DFT results

compound	symmetry	case	theory	remark	⁶⁹Ga quadrupole coupling constant [MHz]	spin density integrated over the atom's Voronoi cell [electrons]
InGaZnO4	P2/m	Sn on In's site next to a vacancy of Zn, Ga and Zn ordered in rows, charge 0, spin 1/2, on the In site with 6 O at a mean 2.19 Å, about C1 symmetry, nucleus: Ga with 4 O at 1.82 to 1.89 Å, 2.41 Å from the atom with the most spin	r²SCAN on HSE06 geometries	this charge is never the stable one	-18.4	-0.006